1. 3R-tantalum carbosulfide, (0001) face, outermost layer S, subsurface Ta: r2SCAN+rVV10 surface energy γ 0.20 J m-2
2. hexagonal gallium mononitride, fluorine substituting for nitrogen next to cadmium substituting for gallium: HSE06 metastable charge-state transition level (0/−) referenced to the VBM 2.89 eV, metastable charge-state transition level (0/−) under the CBM 0.31 eV